## LiCaTmF6 in P42nm, interstitial F, in the growth that favours it most
r²SCAN with HSE06 band edges results
E_form (EF at midgap): -1.88 eV